Simulation summary

MACE-MPA-0 (machine-learned potential) gives the (11-20) surface plane of Ti2ZrHf6 (P6/mmm, no. 191) (film thickness 9.7 Å) a surface energy of 1.66 J/m2.
r2SCAN+D3(BJ) predicts that the (11-20) surface of In2Ga2P3As (P3m1) (4.0 Å film) has a surface energy of 0.62 J/m2.
r2SCAN+SOC predicts that the (10-11) surface plane of AgPt2Mg4 (R-3m, no. 166) (film thickness 11.5 Å) (remark: doubtful: it includes the strain energy of another functional's geometry) has a surface energy of 1.29 J/m2.
r²SCAN predicts that the (100) surface plane of Pt2LaMg2 (I4/mmm, no. 139) (film thickness 4.1 Å) has a surface energy of 1.12 J/m2.